Computed values

TaNi6Sn (P4/mmm) (+2% biaxial strain parallel to (110)) was studied in r²SCAN+rVV10, where its mean density of states in a window of roughly ±0.2 eV centred on EF equals 0.579 states/eV per atom, its E(ε) − E(0) equals 11.89 meV per atom and its average in-plane normal stress (+ tensile, − compressive) equals 7.540 GPa.
Within LDA, TiPd2 (I4/mmm) is found to have a mean density of states in a window of roughly ±0.2 eV centred on EF of 0.681 states/eV per atom and an average band velocity magnitude at EF of 3.279 10⁵ m/s.
MgZr3N (Pmmm) (-3.6% biaxial strain parallel to (100)) was studied in PBEsol, where its mean density of states in a window of roughly ±0.2 eV centred on EF equals 0.528 states/eV per atom, its E(ε) − E(0) equals 40.18 meV per atom and its average in-plane normal stress (+ tensile, − compressive) equals -10.27 GPa.
Within r2SCAN, Zr4AuAg (P4/mmm) is found to have a mean density of states in a window of roughly ±0.2 eV centred on EF of 0.488 states/eV per atom, a direction-averaged ωp of 3.525 eV, an in-plane Drude plasma frequency of 3.526 eV, an ωp ∥ c of 3.521 eV, a ⟨ρλ⟩ (orientational average) of 19.94 10⁻¹⁶ Ω m² and a (ρλ)_ab of 19.80 10⁻¹⁶ Ω m².
Si4GeC3 (P-43m) (+1.6% biaxial strain parallel to (001)) was studied in optB88-vdW, where its mean density of states in a window of roughly ±0.2 eV centred on EF equals 0.102 states/eV per atom, its E(ε) − E(0) equals 6.114 meV per atom and its average in-plane normal stress (+ tensile, − compressive) equals 4.667 GPa.
Within r2SCAN, La2NiAs2 (I4/mmm) is found to have a mean density of states in a window of roughly ±0.2 eV centred on EF of 0.282 states/eV per atom.
Within r2SCAN, LaMn2O6 (P-31m) is found to have a mean density of states in a window of roughly ±0.2 eV centred on EF of 0.454 states/eV per atom, an electron spin polarization in an energy window around EF of 100 %, a modulus of rigidity (Hill average) of 49.47 GPa, a VRH Young's modulus of 134.2 GPa, an elastic stiffness c11 of 276.0 GPa and an elastic stiffness c12 of 136.5 GPa.
Sr2PtPd3 (R-3m) (+1.6% biaxial strain in the (10-10) plane) was studied in HSE06, where its mean density of states in a window of roughly ±0.2 eV centred on EF equals 0.301 states/eV per atom, its E(ε) − E(0) equals 4.763 meV per atom and its average in-plane normal stress (+ tensile, − compressive) equals 2.304 GPa.